Calculated properties

| Formula | Symmetry | Functional | Result | observed |
|---|---|---|---|---|
| L10 PtNi | - | r2SCAN | ρ 16.06 g/cm³; energy relative to the most stable decomposition products -14 meV/atom; energy of cohesion 5.30 eV per atom; DOS at E_F 1.01 per eV per atom | - |
| ScInTe3 | R3m | r2SCAN+rVV10 | ρ 5.46 g/cm³; energy relative to the most stable decomposition products 12 meV/atom; energy of cohesion 3.79 eV per atom | - |
| rhombohedral Sc2GeCl2 | R-3m | r2SCAN+D4 | ρ 3.43 g/cm³; energy relative to the most stable decomposition products -18 meV/atom | - |
| rhombohedral TiFeBiSrO6 | R3 | r2SCAN+U | ρ 6.65 g/cm³; energy relative to the most stable decomposition products 21 meV/atom | - |
| TbMoFe11 | Imm2 | r2SCAN | ρ 8.30 g/cm³; energy relative to the most stable decomposition products 53 meV/atom; DOS at E_F 0.66 per eV per atom | - |
| orthorhombic Pt3Ba2Ge5 | Ibam | r2SCAN | ρ 9.59 g/cm³; energy relative to the most stable decomposition products 34 meV/atom; energy of cohesion 4.78 eV per atom; DOS at E_F 0.36 per eV per atom | - |
| monoclinic germanium monoarsenide | - | r2SCAN+rVV10 | ρ 5.19 g/cm³; energy relative to the most stable decomposition products -12 meV/atom; energy of cohesion 3.62 eV per atom | density = 5.37 g/cm³ (SiAs type, directly measured density) |
| monoclinic HgK3O | P21/m | r2SCAN | ρ 3.81 g/cm³; energy relative to the most stable decomposition products 37 meV/atom; energy of cohesion 1.94 eV per atom; DOS at E_F 0.16 per eV per atom | - |
| rhombohedral ZnMgTeSe | R3m | r2SCAN | ρ 4.45 g/cm³; energy relative to the most stable decomposition products 27 meV/atom; energy of cohesion 2.99 eV per atom | - |
| LaCoSiN | P4/nmm | r2SCAN | ρ 6.62 g/cm³; energy relative to the most stable decomposition products -75 meV/atom; energy of cohesion 5.65 eV per atom; DOS at E_F 0.36 per eV per atom | - |
| monoclinic SnLiTe2 | C2/c | r2SCAN | ρ 5.66 g/cm³; energy relative to the most stable decomposition products 25 meV/atom; energy of cohesion 2.89 eV per atom; DOS at E_F 0.37 per eV per atom | - |
| monoclinic Ti8Na3O16 | Pm | r2SCAN | ρ 4.06 g/cm³; energy relative to the most stable decomposition products 21 meV/atom; energy of cohesion 6.27 eV per atom; DOS at E_F 0.26 per eV per atom | - |
| tetragonal In2AgSbTe2 | I-4m2 | r2SCAN+rVV10 | ρ 5.84 g/cm³; energy relative to the most stable decomposition products 17 meV/atom; energy of cohesion 2.99 eV per atom | - |
| CdGa4Sb4Se | R3m | r2SCAN | ρ 5.51 g/cm³; energy relative to the most stable decomposition products 7 meV/atom; energy of cohesion 2.85 eV per atom | - |
| TbTiSi | P4/nmm | r2SCAN | ρ 6.26 g/cm³; energy relative to the most stable decomposition products -33 meV/atom; DOS at E_F 0.41 per eV per atom | - |
| triclinic Cu3Tb7Te12 | P1 | r2SCAN | ρ 6.83 g/cm³; energy relative to the most stable decomposition products 15 meV/atom | - |
| monoclinic Al2Ga2GeO8 | C2/m | r2SCAN | ρ 4.91 g/cm³; energy relative to the most stable decomposition products 5 meV/atom; energy of cohesion 5.53 eV per atom | - |
| cubic InPdLi2 | F-43m | PBEsol | ρ 6.21 g/cm³; energy relative to the most stable decomposition products -36 meV/atom; DOS at E_F 0.37 per eV per atom | - |
| tetragonal Sn2Zn2Ba | P4/nmm | r2SCAN | ρ 6.56 g/cm³; energy relative to the most stable decomposition products -21 meV/atom; energy of cohesion 2.77 eV per atom; DOS at E_F 0.25 per eV per atom | density = 6.63 g/cm³ (CaBe2Ge2 type, measured density) |
| rhombohedral Hf6O | R-3 | r2SCAN | ρ 13.28 g/cm³; energy relative to the most stable decomposition products -23 meV/atom; energy of cohesion 6.73 eV per atom; DOS at E_F 0.26 per eV per atom | - |
| cubic Zn6Ni7Ge2 | Fd-3m | r2SCAN | ρ 8.58 g/cm³; energy relative to the most stable decomposition products 22 meV/atom; energy of cohesion 3.51 eV per atom; DOS at E_F 0.41 per eV per atom | density = 8.35 g/cm³ (filled Ni2Ti type, X-ray density, X-ray diffraction) |
| tetragonal PdNi2Tm5 | I4/mcm | r2SCAN | ρ 10.22 g/cm³; energy relative to the most stable decomposition products 13 meV/atom; DOS at E_F 0.89 per eV per atom | - |
| Cd5SeS4 | Cmc21 | r2SCAN | ρ 4.91 g/cm³; energy relative to the most stable decomposition products 2 meV/atom; energy of cohesion 2.76 eV per atom | - |
| cubic W3MgN4 | Pm-3m | r2SCAN | ρ 13.15 g/cm³; energy relative to the most stable decomposition products 581 meV/atom; energy of cohesion 5.79 eV per atom; DOS at E_F 0.42 per eV per atom | - |